Computed values

When NiMnS₂ (nickel manganese sulfide) (#164) is calculated with HSE, the net magnetic moment μ is 0.8 Bohr magnetons per atom.

When MnV₂O₆ (manganese vanadium oxide) (#5) is calculated with r²SCAN, the net magnetic moment μ is 0.0 Bohr magnetons per atom.